r2SCAN+rVV10 run on MnRhZr2Te2 (space group P-4m2) finished: magnetic moment = 0.00 Bohr magnetons per atom
r2SCAN+rVV10 run on zinc blende gallium arsenide (space group No. 216) finished: ΔEf = -0.44 eV atom⁻¹; vs measured: formation enthalpy = -71 kJ/mol, or -0.368 eV/atom (298 K)
the Boltzmann equation for a metal (on r2SCAN's electron-phonon coupling, with PBEsol's spin-orbit correction) run on cubic ScHfPd6 (space group No. 225), spin-orbit: if heavy finished: phonon contribution to the electrical resistivity at 300 K at the r2SCAN level, with any spin-orbit coupling (SOC) correction included = 6.44 μΩ cm, phonon-limited resistivity at 300 K along the most conductive direction (r2SCAN, with any spin-orbit correction) = 6.44 μΩ cm, r2SCAN electrical resistivity anisotropy ratio (max/min, including any SOC correction) = 1.00, electronic mean free path ℓ at T = 300 K from r²SCAN, with any spin–orbit coupling correction included = 40.6 nm, τ_Drude(300 K) = 50.6 fs, electrical resistivity of a square nanowire 8 nm wide at 300 K (r2SCAN, with any SOC correction) = 19.0 μΩ cm
HSE06 hybrid DFT run on MgGa2SiAs4 (space group P2221) finished: calculated bandgap energy = 1.34 eV
r2SCAN+DMFT at 600 K with no U on the anions and a fixed double counting, paramagnetic, from the conductivity under 0.5 eV run on KCoAs (space group P4/nmm), double counting: fixed, bands: r2scan, kelvin: 600, wavelength: 5000 finished: plasma energy ħω_p from σ1(ω) below 0.5 eV in dynamical mean-field theory = 2.86 eV
r2SCAN meta-GGA run on MgNb6O16 (space group Pm) finished: density = 5.12 g/cc, energy relative to the most stable decomposition products = 57 meV per atom, atomisation energy per atom = 6.58 eV atom⁻¹
r2SCAN meta-GGA run on cubic NaYPt2 (space group No. 225) finished: magnetic moment = 0.00 Bohr magnetons per atom
r2SCAN meta-GGA run on monoclinic NaCuO (space group No. 12) finished: magnetic moment = 0.00 Bohr magnetons per atom
r2SCAN, averaged at 300 K, over all directions run on orthorhombic CaGaB2O5(OH) (space group No. 33) finished: mean hole effective mass mh* = 10.69 mₑ
G₀W₀@r2SCAN run on orthorhombic Sc3HfN4 (space group No. 65) (remark: a lower bound) finished: G0W0 hole lifetime at 2 eV = 32.9 fs, inelastic scattering length of holes at 2 eV in the G0W0 approximation = 14.7 nm
Boltzmann transport with scattering in proportion to the density of states (r2SCAN's bands fitted to HSE06's, with spin-orbit coupling) run on Zn2TiGeN4 (space group I-4), temperature: 600, bands: hse06, doping: 21 finished: thermoelectric power for 10²¹ electrons/cm³ at 600 K assuming a relaxation time inversely proportional to the density of states = -44 uV/K, p-type Seebeck coefficient S (p = 10²¹ cm⁻³, T = 600 K, τ⁻¹ ∝ DOS) = 159 uV/K
HSE06 with spin-orbit coupling where it matters, over all directions run on orthorhombic HgZnBe2Te4 (space group No. 25), carriers: both finished: conduction-band effective mass = 0.23 mₑ
HSE06 hybrid DFT run on orthorhombic SiPS (space group No. 62), temperature: 300 finished: lattice contribution to the thermal conductivity at 300 K, maximum over all directions (Boltzmann transport, HSE06) = 44.46 W/m·K, average lattice thermal conductivity without isotope scattering at 300 K from the Boltzmann transport equation using HSE06 = 20.62 W/m·K, four-phonon scattering rate normalized to the total rate for heat-carrying phonons at 300 K (BTE at the HSE06 level) = 7.8 %, phonon MFP at 50% of cumulative κL at 300 K from the HSE06 Boltzmann transport equation = 58.4 nm, lattice thermal conductivity κa at 300 K (Boltzmann transport, HSE06 hybrid functional) = 9.67 W/m·K, phononic thermal conductivity κph parallel to the crystallographic b axis at 300 K from the BTE at the HSE06 level = 44.46 W/m·K
r2SCAN meta-GGA run on TlV3O8 (space group P21/m) finished: shear modulus = 12 GPa, elastic modulus = 31 GPa
r2SCAN meta-GGA run on monoclinic Ga3PTe3 (space group No. 9) finished: incompressibility = 41 GPa
Boltzmann equation in r2SCAN run on Pt2TiO6 (space group Pbcn), temperature: 300, grain: 50 finished: orientation-averaged phonon thermal conductivity at 300 K from r²SCAN Boltzmann transport calculations = 25.20 W/m·K, κ_lat along the lowest-conductivity axis (T = 300 K, BTE, r²SCAN) = 18.96 W/m·K, κL anisotropy (max/min) at 300 K from the r²SCAN phonon BTE = 1.58, average frequency-normalised phonon linewidth at 300 K (Boltzmann transport, r2SCAN) = 0.69 %, relative coherence contribution to the lattice thermal conductivity at 300 K (BTE, r2SCAN) = 2.01 %, isotropically averaged lattice contribution to the thermal conductivity for a crystallite size of 50 nm at 300 K (DFT, r2SCAN) = 8.3 W/m·K
r2SCAN+U run on tetragonal CsCoO2 (space group No. 122) finished: magnetic moment = 0.00 Bohr magnetons per atom
r2SCAN+rVV10 run on CaSc4Se4I2 (space group P-3m1) finished: magnetic moment = 0.00 Bohr magnetons per atom
r2SCAN+rVV10 run on triclinic Ga3OCl5 (space group No. 2), (001) surface plane finished: specific surface energy = 0.15 J/m²
G₀W₀@r2SCAN run on hexagonal YReC2 (space group No. 194) finished: G0W0 quasiparticle lifetime of electrons 2 eV above the Fermi level = 16.0 fs, G0W0 electron inelastic scattering length at 2 eV = 5.1 nm, G0W0 electron inelastic scattering length at 5 eV = 1.6 nm, G0W0 hole lifetime at 2 eV = 12.7 fs, inelastic scattering length of holes at 2 eV in the G0W0 approximation = 4.2 nm
DD-RSH-CAM with spin-orbit coupling run on monoclinic MgCd2PI3 (space group No. 6) finished: calculated excess of the smallest direct bandgap over the fundamental bandgap at the DD-RSH-CAM level = 0.00 eV
r2SCAN meta-GGA run on orthorhombic PrNi2AlSi2 (space group No. 65) finished: volume per atom = 15.2 Å³ per atom
r2SCAN meta-GGA run on tetragonal Pd2AgZn (space group No. 139), (211) surface plane finished: specific surface energy = 1.41 J/m²
HSE06 hybrid DFT run on CuBe18BSe16S4 (space group P-42m) finished: ΔEf = -0.91 eV atom⁻¹
r2SCAN+U run on NiFeF4 (space group Cmmm) finished: maximum local magnetic moment = 3.46 Bohr magnetons, magnetization = 0.33 T, min(E_non-FM) − EFM = -18 meV per magnetic atom
r2SCAN meta-GGA run on monoclinic Ca2OCl2 (space group No. 15) finished: magnetic moment = 0.00 Bohr magnetons per atom
r2SCAN meta-GGA run on rhombohedral PdGaO2 (space group No. 166) finished: volume per atom = 11.3 Å³ per atom
r2SCAN+U run on monoclinic LiFe2F7 (space group No. 14) finished: maximum local magnetic moment = 4.08 Bohr magnetons, magnetization = 0.00 T, min(E_non-FM) − EFM = -91 meV per magnetic atom
Boltzmann equation in PET-MAD, on a structure that the potential relaxed and DFT didn't run on KNaHF (space group R3m), temperature: 300 finished: Tr(κL)/3 at 300 K (BTE, ML interatomic potential) = 1.97 W/m·K, highest principal lattice thermal conductivity at 300 K from the Peierls–Boltzmann equation with a machine-learned force field = 2.08 W/m·K, lattice contribution to the thermal conductivity at 300 K, minimized over direction (Boltzmann equation, ML interatomic potential) = 1.91 W/m·K, MLIP-based Boltzmann-transport lattice thermal conductivity anisotropy (highest/lowest direction) at 300 K = 1.09, average lattice thermal conductivity without isotope scattering at 300 K from the Boltzmann transport equation with a machine-learned interatomic potential = 1.97 W/m·K, MLIP-BTE average phonon linewidth normalized by frequency at 300 K = 7.50 %
r2SCAN meta-GGA run on cubic Ag3Ge5P6 (space group No. 217), (100) surface plane finished: E_vac − EF = 4.66 eV
r2SCAN+rVV10 run on L12 La3In finished: incompressibility = 39 GPa
r2SCAN meta-GGA run on cubic CuBe (space group No. 198), (210) surface plane finished: specific surface energy = 1.90 J/m²